Calculated properties

Task: estimate the ωB97M-V/SMD//B3LYP-D4 with no outer waters result for the monocation [Co(NO3)2(H2O)4]⁺ in water solution (octahedral, singlet, ligand bound by 2 O; ligand, in any protonation state: nitrate).
Answer: minimum Co–O(ligand) Wiberg bond order 0.38, max. Wiberg bond order Co···O (ligand) 0.40, lowest Co–H2O bond order (Wiberg) 0.33 and largest Co–water Wiberg bond order 0.38

Q: What does RPBE//r²SCAN+rVV10 give for the reaction O-H* + Ge2H6 → O-GeH3* + GeH4 (first ligand exchange; GeH3 = germyl) on hydroxylated m-HfO2(-111) slab carrying 2.3 terminal OH and 2.3 bridging OH groups per square nanometre (1.31 nm² supercell) (remark: r2SCAN+rVV10 missed its lab check on barriers)?
A: The E_act (adsorbed reactants → TS) is 1.30 eV, the barrier height measured from the separated reactants is 1.56 eV, the E(TS) − E(adsorbed products) is 0.97 eV and the overall E_a (max. rise from any state to a later state, incl. desorption) is 1.56 eV.

Task: estimate the r²SCAN on r²SCAN+rVV10 geometries result for a surface Mo atom (bonded to 10 Mo, and to 2 C of the adsorbate; 0.1 Å above the adsorbate-free surface's top heavy atom) beside intact adsorbed dicobalt hexacarbonyl tert-butylacetylene on clean Mo(110) (surface coverage 0.65 nm⁻²) (remark: partly dissociated, with a bond stretched by over 18%).
Answer: Bader charge on Mo in the ground state 0.33 e and Bader charge on core-ionised Mo, counting the hole's positive charge -0.15 e

Task: estimate the B3LYP-D4/C-PCM result for the third transition state in the aqueous cleavage of the Si-O bond of Si(NH2)2(OH)-OSiH3 (a cluster model of silicon oxynitride) by H2F3⁻ (3 further explicit waters, etchant at 1 mol/L, associative path; at this point: Si-F forms).
Answer: d(Si–O) for the bond to the leaving group 1.668 Å, magnitude of the unstable-mode frequency 90 cm-1, bond-forming Si–F distance 2.637 Å and angle between the incoming and leaving groups at the reaction center 73 °

Task: estimate the HSE06 ΔSCF on r²SCAN+rVV10 geometries result for a surface Zr atom (bonded to 5 O, and to O of the adsorbate; 1.2 Å below the adsorbate-free surface's top heavy atom; one of 2 alike) beside reacted MoO2Cl2 (split into ClMoO2 (on O and Zr) and Cl (on Zr)) on clean monoclinic ZrO2(001) surface (surface coverage 0.93 nm⁻²) (remark: its lab check passed, but had no case like this; the surface is metastable, as it has a lower form; other products may be lower; less sure for a transition metal in a compound).
Answer: Zr 3d5/2 binding energy shift relative to the substrate peak 0.03 eV

Q: What does r²SCAN with HSE06 band edges give for Ce at the Ga position (Ce_Ga) in ordered Ga0.125Al0.875N [No. 8] (ordered phase of the alloy) (remark: such peaks were too low in GaN; not checked against measurements)?
A: The vertical emission energy for radiative hole capture by the 0 state is 2.37 eV.

Q: What does HSE06+rVV10 on r²SCAN+rVV10 geometries give for V adatom on freestanding 1T-PtSe2 (monolayer) with an isolated Pt vacancy (adsorbed from above, 47-atom sheet supercell)?
A: The HOMO energy referenced to vacuum at the atom-bearing face is -4.73 eV and the energy of the lowest unoccupied state referenced to the atom-side vacuum level is -4.12 eV.

Task: estimate the RPBE-D3//r²SCAN+rVV10 result for CF4 adsorbed on the clean β-Si3N4(0001) surface (not dissociated, surface concentration 0.67E14 cm-2) (remark: not checked against measurements; the surface is metastable, as it has a lower form; at best metastable, as a reacted form is lower in r2SCAN+rVV10).
Answer: adsorption energy, defined as E(adsorbate/surface) − E(surface) − E(free adsorbate) -0.06 eV

Task: estimate the PBE0-D3(BJ)//ωB97X-D3(BJ) result for the gas-phase ligand exchange SnCl4 + SiF4 → SnCl3F + SiClF3 (remark: not checked against measurements).
Answer: ΔH_rxn at 298 K 85.3 kJ mol⁻¹

Q: What does binary-encounter-Bethe (BEB) theory on G0W0 levels//ωB97X-D3(BJ) give for gaseous YCl3(thf) (name: trichloro(tetrahydrofuran)yttrium) (remark: not checked against measurements)?
A: The ⟨σ_ion v⟩ for Maxwellian electrons at kT_e = 2 eV is 5.7e-16 m³/s, the ⟨σ_ion v⟩ for Maxwellian electrons at kT_e = 3 eV is 5.2e-15 m³/s, the ⟨σ_ion v⟩ for Maxwellian electrons at kT_e = 5 eV is 3.6e-14 m³/s and the ⟨σ_ion v⟩ for Maxwellian electrons at kT_e = 10 eV is 1.9e-13 m³/s.

Q: What does r²SCAN on HSE06 geometries give for the F–S complex (F_i–S_O) in alpha-quartz SiO2 (charge 0, spin 1/2, about C1 symmetry, nucleus: O with 2 Si at 1.61 to 1.62 Å, 2.89 Å from the atom with the most spin) (remark: in a test radical the isotropic part was over 25% off the all-electron value)?
A: The isotropic hyperfine parameter a for ¹⁷O is -11.3 MHz and the anisotropic ¹⁷O hyperfine coupling constant b (A∥ = a + 2b) is -6.43 MHz.

Task: estimate the r²SCAN on HSE06 geometries result for the F–F complex (F_O–F_O) in alpha-quartz GeO2 (charge -1, spin 1/2, about C1 symmetry, nucleus: O with 2 Ge at 1.72 to 1.82 Å, 1.82 Å from the atom with the most spin, the lower in isotropic coupling's size of 2 such) (remark: this charge is never the stable one).
Answer: ¹⁷O quadrupolar coupling constant C_Q -6.98 MHz and local spin population from Voronoi analysis 0.058 electrons